First-principles data

Task: estimate the r²SCAN result for MgNi6Si4 (P-6m2).
Answer: resistivity times mean free path along worst axis 20.5 ×10⁻¹⁶ Ω m²

Task: estimate the r²SCAN result for Mg8PdZn2 (#12).
Answer: resistivity times mean free path along worst axis 16.3 ×10⁻¹⁶ Ω m²

Task: estimate the r²SCAN result for SrPdCuP2 (I-4m2).
Answer: resistivity times mean free path along worst axis 19.9 ×10⁻¹⁶ Ω m²

Task: estimate the r²SCAN result for UPdGa (#189).
Answer: resistivity times mean free path along worst axis 34.4 ×10⁻¹⁶ Ω m²

Task: estimate the r²SCAN result for SrScPt2Zn2 (#164).
Answer: resistivity times mean free path along worst axis 25.9 ×10⁻¹⁶ Ω m²

Q: What does r²SCAN give for CaAg10Zn2 (#69)?
A: The resistivity times mean free path along worst axis is 14.1 ×10⁻¹⁶ Ω m².

Q: What does r²SCAN+rVV10 give for La3P2S (P-3m1)?
A: The resistivity times mean free path along worst axis is 31.0 ×10⁻¹⁶ Ω m².

Q: What does r²SCAN give for BaNb4O6 (P4/mmm)?
A: The resistivity times mean free path along worst axis is 26.5 ×10⁻¹⁶ Ω m².

Task: estimate the r²SCAN+rVV10 result for CeAg3Cl8 (#166).
Answer: resistivity times mean free path along worst axis 219 ×10⁻¹⁶ Ω m² and spin polarisation of current -100 %

Q: What does r²SCAN give for MgAu4Zn2Ga (#166)?
A: The resistivity times mean free path along worst axis is 11.1 ×10⁻¹⁶ Ω m².

Task: estimate the r²SCAN result for Nb2FePt (#123).
Answer: resistivity times mean free path along worst axis 14.0 ×10⁻¹⁶ Ω m² and spin polarisation of current 21 %

Task: estimate the r²SCAN result for Ca2MgNi4P3 (#115).
Answer: resistivity times mean free path along worst axis 15.8 ×10⁻¹⁶ Ω m²

Q: What does r²SCAN give for Sn4As3P (#123)?
A: The resistivity times mean free path along worst axis is 9.94 ×10⁻¹⁶ Ω m².

Task: estimate the r²SCAN result for Sc3CuAl3Ge2 (#189).
Answer: resistivity times mean free path along worst axis 26.3 ×10⁻¹⁶ Ω m²

Task: estimate the r²SCAN result for CaIrGe2Si (I4mm).
Answer: resistivity times mean free path along worst axis 21.2 ×10⁻¹⁶ Ω m²

Task: estimate the r²SCAN result for Hf2ZrC3 (#164).
Answer: resistivity times mean free path along worst axis 29.8 ×10⁻¹⁶ Ω m²

Task: estimate the r²SCAN result for Sr2PtAg2 (Cmcm).
Answer: resistivity times mean free path along worst axis 30.2 ×10⁻¹⁶ Ω m²

Task: estimate the r²SCAN result for La3CoGa5 (P-62m).
Answer: resistivity times mean free path along worst axis 44.7 ×10⁻¹⁶ Ω m²

Q: What does r²SCAN give for Ca3In3Ga8 (Immm)?
A: The resistivity times mean free path along worst axis is 26.5 ×10⁻¹⁶ Ω m².

Task: estimate the r²SCAN result for Sc2CoPdC (#123).
Answer: resistivity times mean free path along worst axis 16.6 ×10⁻¹⁶ Ω m²

Q: What does r²SCAN give for Ca4NiPt (#15)?
A: The resistivity times mean free path along worst axis is 39.5 ×10⁻¹⁶ Ω m² and the spin polarisation of current is -5 %.

Q: What does r²SCAN give for ZrCoPt2 (P4/mmm)?
A: The resistivity times mean free path along worst axis is 60.0 ×10⁻¹⁶ Ω m².

Task: estimate the r²SCAN result for Mg3Ir2In3 (#189).
Answer: resistivity times mean free path along worst axis 17.0 ×10⁻¹⁶ Ω m²

Task: estimate the r²SCAN result for C14 MgCo2 (P63/mmc).
Answer: resistivity times mean free path along worst axis 8.97 ×10⁻¹⁶ Ω m² and spin polarisation of current 52 %